Simulation summary

Task: estimate the rVV10 result for Zn substituting for As (site 1 of 4) in anorpiment (As2S3) in P-1 (1 in 16).
Answer: substitution energy 0.33 eV

Task: estimate the rev-vdW-DF2 result for Sb at the Si position in indium disilicate (In₂Si₂O₇) in Fd3̄m, cubic (on 1 of 8 sublattice sites) (remark: doubtful: it includes the strain energy of another functional's geometry).
Answer: substitution energy 5.37 eV